According to r2SCAN+rVV10, substitutional In on the Sn site (next to 6 Se) in Pt3Sn2S3Se7 [#156] (1 in 6) has a near-Fermi-level density of states (DOS, window half-width ≈ 0.4 eV) of 0.178 states/eV per atom. At the PET-MAD-S 1.6 (machine-learned potential) level, Pb substituting for Ge in Cd2GeAs4 [Pnma] (1 in 4) shows a substitution energy of 0.63 eV. At the vdW-DF3-opt1 level, a (10-10)-oriented surface of PtV3Zr2 [#194] (13.2 Å film) shows a near-Fermi-level density of states (DOS, window half-width ≈ 0.2 eV) of 1.262 states/eV per atom. At the GAM level, a (110)-oriented surface of Co5V4 [#139] (10.7 Å film) shows an electron work function of 4.40 eV. According to DFT-PBEsol, Ag3MgCa2 [#164] (remark: without LO-TO splitting) has a maximum zone-center phonon frequency (no LO-TO splitting) of 216 cm^-1. At the DFT-r2SCAN level, a neutral missing Ca atom in Al2Au4ScCa [#166] (32-atom cell) shows an average outward relaxation of the first-neighbor shell around the defect of -0.375 Å and a largest displacement of a host atom of 1.434 Å. According to DFT-r2SCAN, Cu4Au5 [#139] has a unit-cell edge length a of 8.689 Å, a lattice constant c of 3.567 Å, a mass density of 15.28 g/cc, an average nearest-neighbor distance of 2.652 Å and a smallest interatomic separation of 2.617 Å. According to BEEF-vdW, a (110)-oriented surface of ZnZr3N [#63] (12.7 Å film) has a near-Fermi-level density of states (DOS, window half-width ≈ 0.2 eV) of 0.928 states/eV per atom. At the HSE12s level, a (001)-oriented surface of perovskite VYO3 [#62] (10.4 Å film) shows a largest local spin magnetic moment μ_spin of 1.659 μB. According to PBEsol+DMFT, a neutral Cr-on-Al antisite in AlCrTi4N2 [#187] (32-atom cell) has a maximum PM-phase persistent d-shell moment of 3.376 μB and a largest instantaneous d-electron local moment of 3.695 μB. According to optB88-vdW, a neutral S vacancy (site 5 of 5) in W3MoS5Te3 [Pm] (24-atom cell) has a net spin magnetisation per cell of 0.009 μB and a largest local spin magnetic moment μ_spin of 0.006 μB. At the HSE12 level, substitutional Cd on the Al site in V-phase AlSc2Si2 (1 in 6) shows a near-Fermi-level density of states (DOS, window half-width ≈ 0.4 eV) of 0.240 states/eV per atom. According to optB88-vdW, substitutional Cd on the In site (site 2 of 2) in AlGa2In3As6 [#3] (1 in 6) (remark: doubtful: it includes the strain energy of another functional's geometry) has a substitution energy of 0.79 eV. At the DFT-HSE06 level, a neutral missing Pr atom in PrBa2SbO6 [#148] (40-atom cell) (remark: doubtful) shows a theoretical widest gap in the density of states around EF of 2.728 eV. At the DFT-r2SCAN level, a (100)-oriented surface of CdPb4Te5 [#12] (7.7 Å film) shows a specific surface energy of 0.40 J/m2. At the DFT-r2SCAN level, Ga2AuZr [#123] shows a unit-cell edge length a of 4.192 Å and a lattice constant c of 3.975 Å. According to DFT-r2SCAN, GaZn3Pd2Ir4Fe2Ti4 [#42] has a mass density of 11.71 g/cc, an average nearest-neighbor distance of 2.585 Å, a unit-cell edge length a of 8.422 Å, a b-axis length of 8.437 Å, a lattice constant c of 12.38 Å and a mean separation ⟨d⟩ between zinc and its 14 closest neighbors of 2.789 Å. According to DFT-r2SCAN, PbSnSr4S6 [#5] has a mean separation ⟨d⟩ between tin and its 6 closest neighbors of 2.978 Å and a mean separation ⟨d⟩ between lead and its 6 closest neighbors of 3.026 Å. According to DFT-PBEsol, a (101)-oriented surface of Nb3Si2 [#127] (9.3 Å film) has an electron work function of 3.91 eV. At the optB88-vdW level, a (001)-oriented surface of Zn2Ag2Au3 [#12] (12.6 Å film) (remark: doubtful) shows a near-Fermi-level density of states (DOS, window half-width ≈ 0.2 eV) of 0.292 states/eV per atom. According to BEEF-vdW, Zn4Ag4TaSc7 [#12] (far pair) has a near-Fermi-level density of states (DOS, window half-width ≈ 0.4 eV) of 0.953 states/eV per atom. At the DFT-PBEsol level, a (110)-oriented surface of Ni2LiSi [#225] (9.7 Å film) shows a specific surface energy of 1.51 J/m2. At the DFT-HSE06 level, Ta substituting for Ge in chalcopyrite CdGeP2 [I-42d] (1 in 8) shows a substitution energy of 0.37 eV. At the DFT (LDA) level, Ti3Ni2Si3 [Cmcm] shows a near-Fermi-level density of states (DOS, window half-width ≈ 0.4 eV) of 0.672 states/eV per atom.